First-principles data

## largely disordered Ti3Sr/amorphous Al2O3 interface, interfacial oxygen 4.5 nm⁻²
r2SCAN with HSE06 band edges results
remark: a learned potential made the glass; doubtful
hole barrier height: 5.268 eV

## Tc3Co on amorphous HfO2
r2SCAN with HSE06 band edges results
remark: a learned potential made the glass; doubtful
hole barrier height: 3.717 eV